Compound, Symmetry, Case, Functional, Remark, Result
Ni4La2MgGe3, P-4m2, "neutral Ge self-interstitial, 30-atom supercell, referenced to the pure elements", BEEF-vdW, doubtful: it includes the strain energy of another functional's geometry, defect formation enthalpy ΔH_f 1.7 eV
AlZn2Y2, P4/mbm, -, GGA-PBEsol, -, N(E) within ~0.4 eV of E_F 0.821 states/eV per atom; highest Γ-point phonon frequency of the simulation cell 222.8 cm⁻¹
RuSrPF, P4/nmm, -, GGA-PBEsol, -, formation enthalpy -2.1 eV per atom
Mg2Cd2HgTe5, C2, "neutral Te vacancy (next to 1 Cd, 1 Hg and 2 Mg), 30-atom cell", DD-r2SCANH, -, calculated largest gap near E_F 2.551 eV; calculated E_LUMO − E_HOMO 2.551 eV
Ni3Pd3Ge2Si, P31m, "neutral Ge-on-Ni antisite defect, 27-atom supercell", PBEsol+DMFT, -, largest paramagnetic-state d-shell local moment at long times 0.026 μ_B; maximum short-time (τ = 0) d-shell moment 0.960 μ_B
zirconium(II) iodide, -, "neutral I vacancy defect (site 1 of 2) in a sheet, I-rich case, periodic cell with 36 atoms", PET-OMat-S (machine-learned potential), -, defect formation enthalpy ΔH_f 3.0 eV
RuPS, P21/c, "(001) surface plane, d_slab = 10.8 Å", BLYP, -, E_vac − E_CBM 4.6 eV
Zr2AuAl3, R-3m, "neutral Al vacancy, 48-atom cell", TM, -, N(E) within ~0.4 eV of E_F 0.766 states/eV per atom
W2VNb, F-43m, "Mn replacing vanadium, substitution level 1/8", HISS, -, N(E) within ~0.4 eV of E_F 0.647 states/eV per atom
HfTiNiSi2, I-4m2, "(100) surface, 9.5 Å film", GGA-PBEsol, -, calculated energy band gap 0.0 eV
Ni9ScGe2, P4/mmm, "Sn replacing Ge, substitution level 1/8", r2SCAN+rVV10, -, N(E) within ~0.4 eV of E_F 0.753 states/eV per atom
Ni2Pt3Co2Fe, P4mm, -, EAM (force field), doubtful: it relaxed to a cell whose proportions differ from the given one's by over 8%, mean atomic volume 12 Å³/atom
AlGaIrCa, R3m, "(11-20) surface plane, d_slab = 4.3 Å", LDA, -, N(E) within ~0.2 eV of E_F 0.560 states/eV per atom
AuPtCa2N, P4/mmm, "P replacing N, substitution level 1/8", GGA-PBEsol, -, N(E) within ~0.4 eV of E_F 0.433 states/eV per atom
AlMn5, Cmmm, "(100) surface plane, d_slab = 5.8 Å", GGA-PBEsol, doubtful, work function 5.0 eV
AlCoGe, P4/nmm, "(100) surface plane, d_slab = 7.8 Å", LDA, -, N(E) within ~0.2 eV of E_F 0.665 states/eV per atom; largest atomic spin magnetic moment 0.000 μ_B
Zn6PdCo, P4/mmm, "Au replacing Pd, substitution level 1/4", MS-PBEl, doubtful: it includes the strain energy of another functional's geometry, substitution energy E_sub 0.8 eV
Ta2Se, P4/nmm, -, SCAN+rVV10, -, N(E) within ~0.4 eV of E_F 0.555 states/eV per atom
tavorite-type LiPVO4F, -, "Mo replacing vanadium (site 1 of 2), 25% Mo-doped", r²SCAN, -, calculated E_LUMO − E_HOMO 0.624 eV
AgLaSi, Cmcm, -, HISS, -, N(E) within ~0.4 eV of E_F 0.240 states/eV per atom
Ca2WO5, C2, -, GGA-PBEsol, -, mean atomic volume 15 Å³/atom
Nb4Ta3CN6, I4mm, "O replacing N (site 3 of 6), 16.7% O-doped", r2SCAN+SOC, -, N(E) within ~0.4 eV of E_F 0.406 states/eV per atom
TiBaAs2O8, P-3, "Ge replacing As, substitution level 1/6", GGA-PBEsol, -, total magnetic moment per cell 1 μ_B; largest atomic spin magnetic moment 0.388 μ_B
TlKO2, R-3m, "(11-20) surface plane, d_slab = 5.2 Å", HSE06, -, E_vac − E_VBM 5.3 eV
Al4Ga2AuLa, P4/mmm, -, LDA, doubtful: it includes the strain energy of another functional's geometry, formation enthalpy -0.5 eV per atom
Bi2OS2, -, 2D slab, r2SCAN+D3(BJ)-ATM, -, E_vac − E_VBM 5.5 eV
ordered GaP0.5As0.5, Pmc21, "neutral As vacancy defect (site 1 of 2), 32-atom supercell, referenced to the pure elements", GGA-PBEsol, -, defect formation enthalpy ΔH_f 3.0 eV
IrAlF6, R-3, -, vdW-DF2, doubtful: it includes the strain energy of another functional's geometry, formation enthalpy -2.7 eV per atom
Ca2TaPt3Ge4, C222, "Al substituting for Ge (site 3 of 3), 1 in 12", vdW-DF3-opt2, -, substitution energy E_sub 0.6 eV
Al3Au2RhZrHf2, Amm2, "(010) surface plane, d_slab = 17.4 Å", GGA-PBEsol, -, N(E) within ~0.2 eV of E_F 0.560 states/eV per atom
InGa3P3Sb, P3m1, "Mg substituting for Ga (next to 1 P and 3 Sb), 1 in 12", r2SCAN+rVV10, "doubtful: the moment doesn't fit the electron count, so bands are partly filled on this k-mesh", total magnetic moment per cell 0.556 μ_B; largest atomic spin magnetic moment 0.077 μ_B
W3Ta2S8Se2, P1, "Sb replacing Ta (site 2 of 2), substitution level 1/4", HSE06+D3(BJ), "doubtful: the average over energy may be far from the value at the Fermi level itself, and can even change the other way", N(E) within ~0.4 eV of E_F 0.171 states/eV per atom